First-principles data

Formula; Space group; Case; Theory; Work function [eV]
Pt₂Cu₅Ge(100) slab; Pbam, no. 55; 13.1 Å thin film; DFT (r2SCAN); 4.64
La₆C₂N(010) slab; C2/m, no. 12; 3.6 Å thin film; DFT (r2SCAN); 2.41
LuCo₂Ge₂(100) slab; I4/mmm, no. 139; 5.8 Å thin film; r2SCAN+rVV10; 4.36
AuBi; -; (110) film, about 10 Å thick, with Ag for the outermost Au; optB88-vdW; 4.52
LuLaO2; R-3m; (11-20) surface, 5.1 Å film; hybrid DFT (HSE06); 2.86
Y₂SiSe(11-20) slab; R-3m, no. 166; 10.1 Å thin film; mBEEF; 3.83
LaZrNbN₃(100) slab; P2₁/m, no. 11; 11.2 Å thin film; r2SCAN+SOC; 2.97
Ba₂PdGe; -; slab cut parallel to the (11-20) plane, thickness: approx. 9 Å, indexing: ordered cell; DFT (PBEsol); 2.69
Y2Ni6B; -; (111) film, about 9 Å thick (on the ordered crystal's own axes), with La for the outermost Y; hybrid DFT (HSE06); 2.92
Pd₂P(111) slab; Fm-3m, no. 225; 9.8 Å thin film; DFT (r2SCAN); 4.34
LiLuNiGe; F-43m; (110) surface, 4.3 Å film; DFT (PBEsol); 3.26
RuPt₂Ni₂Al₅(110) slab; P4mm, no. 99; 8.5 Å thin film; hybrid DFT (HSE06); 4.87